When Bi4 Ge1 S1 Te6 [P3̄m1, trigonal] is calculated with DD-r2SCANH+SOC (remark: doubtful: the gap is so narrow that the bands may be crossed or inverted), the calculated VBM–CBM gap is 0.06 eV.
We ran DFT-HSE06 on Al2 N3 P1 Sb2 [P3m1, trigonal] and found that its calculated VBM–CBM gap is 0.00 eV.
When Cd1 S2 Zn1 [Pmn2₁, orthorhombic] is calculated with DFT-PBEsol, the calculated VBM–CBM gap is 1.38 eV.
When TaGe [Pnma] is calculated with WC, the calculated VBM–CBM gap is 0.00 eV.
When Be1 Mg3 S2 Se1 Te1 [Cm, monoclinic] is calculated with DFT-HSE06, the calculated VBM–CBM gap is 3.43 eV.
When Ba1 O5 Sr4 [C2/m, monoclinic] is calculated with r2SCAN+D4, the calculated VBM–CBM gap is 3.41 eV.
We ran HISS+SOC on Cu1 K4 O2 S1 Tl1 [P4/mmm, tetragonal] and found that its calculated VBM–CBM gap is 2.48 eV.
We ran DFT-r2SCAN on C1 N1 Ta2 [P3m1, trigonal] and found that its calculated VBM–CBM gap is 0.00 eV.
We ran DFT-HSE06 on Hf1 O6 Ti1 W1 [P1, triclinic] and found that its calculated VBM–CBM gap is 1.44 eV.
We ran rSCAN on Bi1 Na1 S1 Te1 [R3m, rhombohedral] and found that its calculated VBM–CBM gap is 1.72 eV.
When HfO2 [P42/nmc] (-1.5% biaxial strain in the (110) plane) is calculated with DFT-HSE06, the calculated VBM–CBM gap is 6.36 eV. Experimentally, HfO2 (phase not stated) has a band gap of 6.0 eV (gate dielectric).
We ran DFT (LDA) on Co1 Li2 O2 S2 Sr2 [I4/mmm, tetragonal] and found that its calculated VBM–CBM gap is 0.00 eV.